{"formula": "GaAl₆As₆Sb", "sg": "R3m, #160", "case": "neutral As monovacancy (V_{As}) (site 1 of 6), 42-atom supercell, referenced to the pure elements", "xc": "PBEsol+D3", "remark": "doubtful: it includes the strain energy of another functional's geometry", "formation energy [eV]": 3.0}
{"formula": "Ta₃W₂Fe", "sg": "P4/mmm, #123", "case": "neutral Fe antisite on the Ta site (Fe_{Ta}) (8-fold site), 24-atom host supercell", "xc": "r²SCAN", "density of states within about 0.4 eV of the Fermi level [states/eV per atom]": 0.669, "spin polarisation near the Fermi level [%]": 28.36, "net spin moment of the cell [μB]": 4.779, "largest spin moment on one atom [μB]": 2.428}
{"formula": "beta-Y₂Si₂O₇", "sg": "C2/m, #12", "case": "Br-for-O substitution (Br_{O}) (site 1 of 3), 1-in-21 replacement", "xc": "r²SCAN", "net spin moment of the cell [μB]": 1, "largest spin moment on one atom [μB]": 0.067}
{"formula": "(010) Na₂UO₃ surface", "sg": "C2/m, #12", "case": "film thickness 5.1 Å", "xc": "HISS", "ionization energy [eV]": 2.7}
{"formula": "CaCu9Cd2", "sg": "P4/mbm", "case": "(100) surface, 8.3 Å film", "xc": "LDA", "work function [eV]": 4.5}
{"formula": "NbPdGe", "sg": "P6̄2m, #189", "xc": "MGGAC", "density of states within about 0.4 eV of the Fermi level [states/eV per atom]": 0.693}
{"formula": "Rb₃OI", "sg": "Pm3̄m, #221", "case": "Te-for-I substitution (Te_{I}), 1-in-7 replacement", "xc": "r²SCAN", "substitution energy [eV]": 0.9}
{"formula": "Cr", "sg": "Pm-3n", "case": "Ta substituting for Cr (14-fold site), 1 in 32", "xc": "r2SCAN+SOC", "remark": "doubtful: it includes the strain energy of another functional's geometry", "substitution energy [eV]": 0.6}
{"formula": "Y₂IrRh", "sg": "P4/mmm, #123", "case": "neutral Ir antisite on the Rh site (Ir_{Rh}), 32-atom host supercell", "xc": "r2SCAN+SOC", "density of states within about 0.4 eV of the Fermi level [states/eV per atom]": 0.396}
{"formula": "Sc₄CS₃", "sg": "I4/mmm, #139", "xc": "PBEsol", "density of states within about 0.2 eV of the Fermi level [states/eV per atom]": 0.336, "shear modulus (Hill average) [GPa]": 81.09, "Young's modulus (Hill average) [GPa]": 197.1, "elastic constant C11 [GPa]": 286.6, "elastic constant C12 [GPa]": 35.80, "elastic constant C13 [GPa]": 38.56}
{"formula": "MgTiTa₂O₈", "sg": "C2, #5", "case": "Bi-for-Ti substitution (Bi_{Ti}), 1-in-4 replacement", "xc": "r2SCAN+D3(BJ)", "net spin moment of the cell [μB]": 1, "largest spin moment on one atom [μB]": 0.162}
{"formula": "Ta₃Si₅C₈", "sg": "Pm, #6", "case": "Al-for-Si substitution (Al_{Si}) (site 4 of 5), 1-in-10 replacement", "xc": "optB88-vdW", "remark": "doubtful: it includes the strain energy of another functional's geometry", "substitution energy [eV]": -1.0}
{"formula": "ordered K₀.₅Li₀.₅CuBr₂", "sg": "I222, #23", "xc": "DD-RSH-CAM", "computed widest gap near the Fermi level [eV]": 5.285, "computed gap between filled and empty levels [eV]": 5.285}
{"formula": "WV₃SeTe₇", "sg": "R3m, #160", "case": "neutral vanadium monovacancy (v_{V}) (site 2 of 3), 36-atom supercell, referenced to the pure elements", "xc": "HSE06", "remark": "doubtful: it includes the strain energy of another functional's geometry", "formation energy [eV]": 2.7}
{"formula": "(110) MoPt₃Cu₂ surface", "sg": "P4/mmm, #123", "case": "film thickness 11.7 Å", "xc": "HSE06", "remark": "doubtful: it includes the strain energy of another functional's geometry", "surface energy [J/m²]": 2.2}
{"formula": "ZrTa3Ga2", "sg": "Fmm2", "xc": "r²SCAN", "density of states within about 0.2 eV of the Fermi level [states/eV per atom]": 0.482}
{"formula": "Mg₃Ir₂PtIn₃", "sg": "P6̄2m, #189", "xc": "r²SCAN", "lattice constant a [Å]": 7.600, "lattice constant c [Å]": 3.182, "density [g/cm³]": 10.40, "mean distance to the nearest neighbour [Å]": 2.742, "shortest distance between two atoms [Å]": 2.648}
{"formula": "ordered Ta₀.₆₂₅Nb₀.₃₇₅W", "sg": "Cmm2, #35", "case": "Hf-for-Ta substitution (Hf_{Ta}) (site 5 of 5), 20% Hf-doped", "xc": "r2SCAN+SOC", "density of states within about 0.4 eV of the Fermi level [states/eV per atom]": 0.811}
{"formula": "NiZrGeAs", "sg": "P4/nmm", "case": "Co substituting for Ni, 1 in 8", "xc": "r²SCAN", "density of states within about 0.4 eV of the Fermi level [states/eV per atom]": 0.462, "spin polarisation near the Fermi level [%]": -21.10, "net spin moment of the cell [μB]": 3.657, "largest spin moment on one atom [μB]": 1.485}
{"formula": "1T-PdSe2", "sg": "P-3m1", "case": "(11-20) surface, 9.4 Å film", "xc": "PBEsol", "density of states within about 0.2 eV of the Fermi level [states/eV per atom]": 0.298}
{"formula": "Zr₂MoCu", "case": "(110) thin film, ca. 7 Å thick, outermost copper exchanged for nickel", "xc": "LDA", "density of states within about 0.2 eV of the Fermi level [states/eV per atom]": 1.263}
{"formula": "TiS₂I₂", "case": "Sb-for-S substitution (Sb_{S}) (site 1 of 2) in a sheet, 1-in-12 replacement", "xc": "r²SCAN", "substitution energy [eV]": 1.5}
{"formula": "Fe₄NiAl₅", "sg": "P4/mmm, #123", "xc": "EAM (force field)", "shear modulus (Hill average) [GPa]": 36.89, "Young's modulus (Hill average) [GPa]": 96.27, "elastic constant C11 [GPa]": 104.5, "elastic constant C12 [GPa]": 71.94, "elastic constant C13 [GPa]": 71.64, "elastic constant C33 [GPa]": 101.4}
{"formula": "MgPd2Ag6", "sg": "C2/m", "case": "(001) surface, 12.0 Å film", "xc": "SOGGA", "remark": "doubtful: it includes the strain energy of another functional's geometry", "surface energy [J/m²]": 1.4}